compound & symmetry & case & functional & remark & result \\
\hline
Ni2CoPb & F-43m & - & SevenNet-0 (machine-learned potential) & - & mean atomic volume 13.7 A^3/atom \\
Co2Pt2Ni3Al7 & P4/mmm & - & GGA-PBEsol & - & min. optical phonon freq. at Γ (imag. as negative) 47.26 cm-1 \\
C2As4O4Se3 & C2/c & - & r²SCAN+D3(BJ) & - & theoretical density 3.857 g/cm³; average distance from each atom to its closest neighbor 1.818 angstrom; unit cell dimension a 14.75 angstrom; b lattice parameter 9.996 angstrom; cell parameter along the c axis 8.634 angstrom; angle β between the conventional lattice vectors a and c 122.3 deg \\
TiIrCoRu & F-43m & - & GGA-PBEsol & - & formation energy from the elements -0.04 eV atom⁻¹ \\
BaIr2Ga5 & Immm & +4.5% shear strain between [001] and [100] & TM & - & density of states within about 0.2 eV of the Fermi energy 0.430 states/eV per atom \\
TiCo2PtSi5 & P3m1 & - & GGA-PBEsol & - & theoretical VBM–CBM gap 0.00 eV \\
MgLa2C2 & I4/mmm & - & PBEsol+SOC & - & density of states within about 0.2 eV of the Fermi energy 0.812 states/eV per atom \\
Ta3Al & P4/mmm & - & GGA-PBEsol & doubtful & Fermi velocity averaged over the Fermi surface 3.519 10⁵ m/s \\
Ba2AgAl & R3m & - & GGA-PBEsol & - & mean atomic volume 40.0 A^3/atom \\
CdPb4S5 & I4/mmm & on the lattice of CdPb4Se5 & HSEsol & - & average electron effective mass 0.28 m0 \\
Mg5Cd3 & Cmmm & on the lattice of Mg5Ag3 & r²SCAN & - & average distance from each atom to its closest neighbor 2.864 angstrom; average distance from the Cd site to the atoms in its nearest-neighbour shell 3.044 angstrom \\
CuZnS2 & P3m1 & - & SevenNet-l3i5 (machine-learned potential) & - & second-order elastic constant C44 16.54 GPa; ν (Hill average) 0.385; v_L (polycrystal) 4.909 km/s; polycrystalline shear wave velocity 2.126 km/s; Debye temperature from elastic wave velocities 268.0 K \\
Fe6Ga2Al & C2/m & - & r²SCAN & - & formation energy from the elements -0.13 eV atom⁻¹ \\
InAlPAs & P3m1 & on the lattice of InAlPSb & PET-OMat-S (machine-learned potential) & - & second-order elastic constant C44 26.92 GPa; ν (Hill average) 0.163; v_L (polycrystal) 4.520 km/s; polycrystalline shear wave velocity 2.869 km/s; Debye temperature from elastic wave velocities 309.6 K \\
Ti2WPt3 & P3m1 & at 3 GPa & EAM (force field) & - & mean atomic volume 15.9 A^3/atom \\
Ga2GeO5 & Pnnm & at 20 GPa & r²SCAN & - & mean atomic volume 11.0 A^3/atom \\